IrB2 [No. 59]
functional: DFT-PBEsol
N(E) within ~0.2 eV of EF: 0.273 states/eV per atom
GH: 102.7 GPa
isotropic Young's modulus in the Voigt–Reuss–Hill (VRH) scheme: 276.2 GPa
ν_VRH: 0.345
longitudinal wave velocity of the polycrystalline aggregate: 5.882 km/s
speed of sound (shear waves, polycrystal): 2.863 km/s